Computed values

RuRhPt2Al4 [#99], V_Al^{0} (next to 6 Al, 4 Pt and 4 Ru), 32-atom cell, from the pure elements; DFT-PBEsol; formation enthalpy 3.16 eV